Simulation summary

Within r2SCAN+U, CsFe3W2O11 [#150] is found to have a magnetization allowing for noncollinear spins of 0.00 T and a resultant moment per magnetic site with spin orientations relaxed of 0.00 μ_B.

Cr4Sb2P3 [#6] was studied in r2SCAN+rVV10 (remark: the magnetic order is undecided), where its largest atomic magnetic moment equals 2.92 μ_B, its magnetization equals 0.11 T, its modulus of the electron spin polarization P(EF) equals 2 % and its FM stabilisation energy against the most favourable competing order equals -77 meV per magnetic atom.

Rh2Si2Se [#14] was studied in r2SCAN+rVV10, where its theoretical density equals 6.68 g/cm^3, its signed distance to the hull of all other phases (positive above) equals 229 meV per atom, its E_coh per atom equals 5.32 eV atom⁻¹ and its density of states at the Fermi level equals 0.25 per eV per atom.

Zn2InPTe2 [#44] was studied in HSE, where its theoretical lowest direct bandgap equals 1.81 eV.

Experiment gives Mo6Se6 (phase not stated) a formation enthalpy of -478.4 kJ/mol (298 K, fluorine combustion calorimetry). Within r2SCAN+rVV10, MoSe [#25] is found to have a ΔHf of -0.50 eV atom⁻¹.

Al2WO5 [#12] was studied in r²SCAN, where its theoretical lowest direct bandgap equals 1.35 eV.

Within r²SCAN, the Ca2Fe3RuGe4(001) surface [#1] is found to have a surface energy of 1.17 J/m2.

Ru2VO5 [C2/c] was studied in r2SCAN+U, where its theoretical density equals 6.63 g/cm^3, its signed distance to the hull of all other phases (positive above) equals 83 meV per atom and its density of states at the Fermi level equals 0.14 per eV per atom.

YAl(BO3)2 [#148] was studied in r²SCAN, where its theoretical lowest direct bandgap equals 6.22 eV.

Gd4Mo4O11 [#55] was studied in r2SCAN+U, where its max. AM spin splitting equals 0.03 eV, its avg. altermagnetic splitting ΔE_avg equals 0.005 eV and its altermagnetic (AM) stabilisation energy ΔE = min(E_non-AM) − min(EAM) equals 0.4 meV per magnetic atom.

FeSnSe2O6 [P21/c] was studied in r2SCAN+U+rVV10, where its ΔHf equals -1.26 eV atom⁻¹.

When WO2 (P21/c) is measured, the density is 10.8 g/cm³ (monoclinic, 298 K). Within r2SCAN+U, monoclinic WO2 is found to have a theoretical density of 10.58 g/cm^3.

Within r2SCAN+rVV10, LaAsTe [#62] is found to have an incompressibility of 64 GPa.

Within r2SCAN+rVV10, Bi2SnS5 [#12] is found to have a theoretical density of 5.85 g/cm^3, a signed distance to the hull of all other phases (positive above) of 26 meV per atom and an E_coh per atom of 3.45 eV atom⁻¹.

TiW4Mn5 [#65] was studied in r²SCAN, where its atomic volume equals 15.5 Å^3/atom.

GeIr2O6 [#14] (compare: mixture) was studied in BEEF-vdW against the same mixture relaxed again, where its BEEF-vdW energy relative to the mixture of competing phases equals 9 meV per atom.

Within r2SCAN+rVV10, ZrO(C2O4) [#129] is found to have a ΔHf of -1.89 eV atom⁻¹.

CsFeSiO4 [#26] was studied in r²SCAN, where its signed distance to the hull of all other phases (positive above) equals 29 meV per atom.

Within r²SCAN, Sc2Cr3O12 [#147] (remark: the magnetic order is undecided) is found to have a net spin moment of 0.04 μ_B/atom.

In the lab, Sn3N4 (γ, spinel, Fd-3m) shows a density of 7.42 g/cm³. Sn3N4 [Cmmm] was studied in r2SCAN+rVV10, where its theoretical density equals 7.40 g/cm^3, its E_coh per atom equals 3.86 eV atom⁻¹ and its density of states at the Fermi level equals 0.066 per eV per atom.

Within r²SCAN, spinel V3O4 is found to have a modulus of rigidity (G) of 60 GPa and a tensile modulus of 164 GPa.

Within r2SCAN+U, SrLa2MnO6 [#2] is found to have a ΔHf of -3.15 eV atom⁻¹.

Experimentally, S (orthorhombic, Fddd) has a bulk modulus of 7.7 GPa. S [#148] was studied in r2SCAN+D4, where its incompressibility equals 15 GPa.

Within r2SCAN+D4, C14H8N2Se [#4] is found to have a net spin moment of 0.00 μ_B/atom.